{"compound": "polar orthorhombic (Pca21) ZrO2 with Ca on 6.25% of the cation sites and Mo on 6.25% of the cation sites", "system": "stress-free, one quasi-random Zr28Ca2Mo2O64 cell", "method": "r2SCAN+rVV10", "remark": "not checked against measurements", "lattice parameter a [Å]": 5.275, "b [Å]": 5.067, "c-axis lattice parameter [Å]": 5.093}
{"compound": "Ca-Si co-doped h-BN-like AlN (16.7% Ca, 16.7% Si of cation sites), constrained to be planar", "system": "in-plane lattice fixed to that of wurtzite (0001) at -2% biaxial strain, one Al32Ca8Si8N48 special quasirandom structure", "method": "r²SCAN", "remark": "not checked against measurements", "lattice parameter a [Å]": 3.122, "c-axis lattice parameter [Å]": 5.229}
{"compound": "perovskite SrZrO3 with 1 Sr vacancy and 1 O vacancy in 8 formula units", "system": "lowest arrangement found, stress-free, space group Pm, pseudocubic axes a ≤ b ≤ c", "method": "PBEsol", "remark": "not checked against measurements", "lattice parameter a [Å]": 4.078, "lattice constant b [Å]": 4.091, "c-axis lattice constant [Å]": 4.111, "cell volume divided by the number of formula units [Å^3]": 68.57, "mean bridging-anion bond angle between neighbouring octahedra [°]": 157.3, "max(abs(α − 90°), abs(β − 90°), abs(γ − 90°)) [°]": 0.7}
{"compound": "rutile TiO2 with 1 Lu for Ti and 1 F for O in 16 formula units", "system": "lowest arrangement found, stress-free, space group Cm, the ideal rutile cell's axes a ≤ b", "method": "r2SCAN+rVV10", "remark": "not checked against measurements; the rutile cell can't hold a distortion that may lower it", "lattice parameter a [Å]": 4.611, "lattice constant b [Å]": 4.611, "c-axis lattice constant [Å]": 2.978, "cell volume divided by the number of formula units [Å^3]": 31.66, "max(abs(α − 90°), abs(β − 90°), abs(γ − 90°)) [°]": 0.2}
{"compound": "layered hexagonal (held flat) Zn0.67Mg0.33O with Sc on 4.17% of the cation sites and compensating vacancies on 2.08% of the cation sites", "system": "stress-free, one quasi-random Zn29Mg16Sc2O48 cell", "method": "r²SCAN", "remark": "not checked against measurements", "lattice parameter a [Å]": 3.459, "c-axis lattice parameter [Å]": 4.344}
{"compound": "(Na, F) co-substituted perovskite CaTiO3 (1 Na on Ca sites and 1 F on O sites per 8 formula units)", "system": "lowest-energy configuration found, zero stress, space group Pm, pseudocubic axes with a ≤ b ≤ c", "method": "PBEsol", "remark": "not checked against measurements", "lattice parameter a [Å]": 3.796, "lattice constant b [Å]": 3.810, "c-axis lattice constant [Å]": 3.819, "cell volume divided by the number of formula units [Å^3]": 55.23}
{"compound": "Zn-Si co-doped h-BN-like AlN (16.7% Zn, 16.7% Si of cation sites), constrained to be planar", "system": "in-plane lattice fixed to that of wurtzite (0001) at -1% biaxial strain, one Al32Zn8Si8N48 special quasirandom structure", "method": "r²SCAN", "remark": "not checked against measurements", "lattice parameter a [Å]": 3.072, "c-axis lattice parameter [Å]": 4.818}
{"compound": "Li-P co-doped h-BN-like GaN (12.5% Li, 12.5% P of cation sites), constrained to be planar", "system": "fully relaxed, single Ga36Li6P6N48 SQS", "method": "r²SCAN", "remark": "not checked against measurements", "lattice parameter a [Å]": 3.275, "c-axis lattice parameter [Å]": 4.640}
{"compound": "Be/Ge co-doped zinc-blende GaN (8.33% Be and 8.33% Ge, as fractions of cation sites)", "system": "fully relaxed, single Ga40Be4Ge4N48 SQS", "method": "r²SCAN", "remark": "not checked against measurements", "lattice parameter a [Å]": 4.453}
{"compound": "zinc blende AlN with Mg on 37.5% of the cation sites and W on 12.5% of the cation sites", "system": "stress-free, one quasi-random Al24Mg18W6N48 cell", "method": "PBEsol", "remark": "not checked against measurements", "lattice parameter a [Å]": 4.550}
{"compound": "rock-salt GaN co-doped with 12.5 at.% Zn and 12.5 at.% Ge (cation basis)", "system": "fully relaxed, single Ga36Zn6Ge6N48 SQS", "method": "r²SCAN", "remark": "not checked against measurements", "lattice parameter a [Å]": 4.228}
{"compound": "layered hexagonal phase of ZnO with gallium on 8.33% of the cation sites and a compensating cation-vacancy concentration of 4.17% of those sites, constrained to stay flat", "system": "fully relaxed, single Zn42Ga4O48 SQS", "method": "PBEsol", "lattice parameter a [Å]": 3.409, "c-axis lattice parameter [Å]": 4.458}
{"compound": "wurtzite GaN with Zn on 8.33% of the cation sites and Zr on 8.33% of the cation sites", "system": "(0001) film at +2% biaxial strain, one quasi-random Ga40Zn4Zr4N48 cell", "method": "r2SCAN+rVV10", "remark": "not checked against measurements", "lattice parameter a [Å]": 3.288, "c-axis lattice parameter [Å]": 5.127}
{"compound": "layered hexagonal (held flat) ZnS with Cd on 4.17% of the cation sites", "system": "stress-free, one quasi-random Zn46Cd2S48 cell", "method": "r2SCAN+rVV10", "remark": "not checked against measurements", "lattice parameter a [Å]": 3.956, "c-axis lattice parameter [Å]": 5.809}
{"compound": "layered hexagonal (held flat) Al0.75Sc0.25N with Zn on 2.08% of the cation sites and Zr on 2.08% of the cation sites", "system": "stress-free, one quasi-random Al34Sc12ZrZnN48 cell", "method": "r²SCAN", "remark": "not checked against measurements", "lattice parameter a [Å]": 3.408, "c-axis lattice parameter [Å]": 4.292}
{"compound": "rutile-phase TiO2 containing 2 Al in place of Ti and 1 vacant O site per 8 formula units", "system": "(101) film strained to lattice-match RuO2, minimum-energy configuration among those sampled, P1 space group, ideal rutile coordinate system", "method": "r2SCAN+rVV10", "remark": "not checked against measurements; the film keeps a shear from its dopants' order", "lattice parameter a [Å]": 4.567, "lattice constant b [Å]": 4.467, "c-axis lattice constant [Å]": 2.960}
{"compound": "rock-salt AlN co-doped with 25 at.% Be and 25 at.% Ge (cation basis)", "system": "fully relaxed, single Al24Be12Ge12N48 SQS", "method": "r²SCAN", "remark": "not checked against measurements", "lattice parameter a [Å]": 4.057}
{"compound": "layered hexagonal (held flat) GaN with Be on 25% of the cation sites and Ge on 25% of the cation sites", "system": "stress-free, one quasi-random Ga24Be12Ge12N48 cell", "method": "PBEsol", "remark": "not checked against measurements", "lattice parameter a [Å]": 3.168, "c-axis lattice parameter [Å]": 4.798}
{"compound": "Ba-site-substituted BaTiO3 in the perovskite structure (1 Pb per 8 f.u.)", "system": "relaxed to zero stress, R3m symmetry, referred to the pseudocubic cell with a ≤ b ≤ c", "method": "LDA", "remark": "not checked against measurements", "lattice parameter a [Å]": 3.942, "lattice constant b [Å]": 3.942, "c-axis lattice constant [Å]": 3.942, "cell volume divided by the number of formula units [Å^3]": 61.27, "mean bridging-anion bond angle between neighbouring octahedra [°]": 173.7, "max(abs(α − 90°), abs(β − 90°), abs(γ − 90°)) [°]": 0.1}
{"compound": "layered hexagonal (held flat) AlN with Y on 8.33% of the cation sites", "system": "clamped to the wurtzite phase's (0001) plane at 0% biaxial strain, one quasi-random Al44Y4N48 cell", "method": "r2SCAN+rVV10", "remark": "not checked against measurements", "lattice parameter a [Å]": 3.166, "c-axis lattice parameter [Å]": 4.520}
{"compound": "rock salt ZnO with Li on 8.33% of the cation sites and Sc on 8.33% of the cation sites", "system": "stress-free, one quasi-random Zn40Li4Sc4O48 cell", "method": "LDA", "remark": "not checked against measurements", "lattice parameter a [Å]": 4.218}
{"compound": "layered hexagonal (held flat) GaN with Sr on 8.33% of the cation sites and Si on 8.33% of the cation sites", "system": "stress-free, one quasi-random Ga40Sr4Si4N48 cell", "method": "LDA", "remark": "not checked against measurements", "lattice parameter a [Å]": 3.364, "c-axis lattice parameter [Å]": 4.586}
{"compound": "rock-salt GaN co-doped with 4.17 at.% Ca and 4.17 at.% Ge (cation basis)", "system": "fully relaxed, single Ga44Ca2Ge2N48 SQS", "method": "r²SCAN", "remark": "not checked against measurements", "lattice parameter a [Å]": 4.248}
{"compound": "rock-salt Al0.67Sc0.33N co-doped with 4.17 at.% Ca and 4.17 at.% Ti (cation basis)", "system": "fully relaxed, single Al28Sc16Ti2Ca2N48 SQS", "method": "LDA", "remark": "not checked against measurements", "lattice parameter a [Å]": 4.218}
{"compound": "rock-salt AlN co-doped with 4.17 at.% Ca and 4.17 at.% Ge (cation basis)", "system": "fully relaxed, single Al44Ca2Ge2N48 SQS", "method": "PBEsol", "remark": "not checked against measurements", "lattice parameter a [Å]": 4.090}
{"compound": "Ca-Hf co-doped h-BN-like Al0.67Sc0.33N (8.33% Ca, 8.33% Hf of cation sites), constrained to be planar", "system": "fully relaxed, single Al24Sc16Hf4Ca4N48 SQS", "method": "PBEsol", "remark": "not checked against measurements", "lattice parameter a [Å]": 3.524, "c-axis lattice parameter [Å]": 4.383}
{"compound": "Be-Hf co-doped h-BN-like GaN (16.7% Be, 16.7% Hf of cation sites), constrained to be planar", "system": "fully relaxed, single Ga32Be8Hf8N48 SQS", "method": "LDA", "remark": "not checked against measurements", "lattice parameter a [Å]": 3.276, "c-axis lattice parameter [Å]": 4.676}
{"compound": "rock-salt MgO with 1 Zr for Mg and 1 Mg vacancy in 16 formula units", "system": "lowest arrangement found, stress-free, space group I4/mmm, pseudocubic axes a ≤ b ≤ c", "method": "LDA", "remark": "not checked against measurements", "lattice parameter a [Å]": 4.190, "lattice constant b [Å]": 4.190, "c-axis lattice constant [Å]": 4.223, "cell volume divided by the number of formula units [Å^3]": 18.54}
{"compound": "hexagonal wurtzite GaN with 2.08% anion-site P doping", "system": "Ga48PN47 supercell, cell shape and volume relaxed to zero stress", "method": "r2SCAN+rVV10", "remark": "not checked against measurements", "lattice parameter a [Å]": 3.190, "c-axis lattice parameter [Å]": 5.199}
{"compound": "rock-salt AlN co-doped with 37.5 at.% Mg and 12.5 at.% Mo (cation basis)", "system": "fully relaxed, single Al24Mg18Mo6N48 SQS", "method": "r2SCAN+rVV10", "remark": "not checked against measurements", "lattice parameter a [Å]": 4.194}
{"compound": "wurtzite ZnO with germanium substituted on 2.08% of cation sites and a compensating cation-vacancy concentration of 2.08% of cation sites", "system": "fully relaxed, single Zn46GeO48 SQS", "method": "HSE06", "remark": "not checked against measurements", "lattice parameter a [Å]": 3.253, "c-axis lattice parameter [Å]": 5.218}
{"compound": "rutile TiO2 with 1 Dy for Ti and 1 interstitial H in 16 formula units", "system": "lowest arrangement found, stress-free, space group P1, the ideal rutile cell's axes a ≤ b", "method": "r2SCAN+rVV10", "remark": "not checked against measurements; the rutile cell can't hold a distortion that may lower it", "lattice parameter a [Å]": 4.586, "lattice constant b [Å]": 4.661, "c-axis lattice constant [Å]": 2.992, "cell volume divided by the number of formula units [Å^3]": 31.97, "max(abs(α − 90°), abs(β − 90°), abs(γ − 90°)) [°]": 0.9}